Simulation summary

compound, space group, functional, remark, E_f [eV/atom]
SnAuPd, I4mm, DFT (PBEsol), -, -0.32
Zn2AgLa, Fm-3m, HSE06 hybrid DFT, doubtful: it includes the strain energy of another functional's geometry, -0.29
PbNaCsF6, P312, HSE06 hybrid DFT, -, -2.47
GeSnC3, Imm2, DFT-LDA, doubtful: it includes the strain energy of another functional's geometry, 1.10
AlGeS3, P-31m, r2SCAN+D3(BJ), -, -0.81
Rh5V, Cmmm, r2SCAN+SOC, doubtful: it includes the strain energy of another functional's geometry, -0.29
InAgP2Se6, P-31c, r2SCAN+D3(BJ), -, -0.32
TiCu3, P63/mmc, r2SCAN meta-GGA, -, -0.02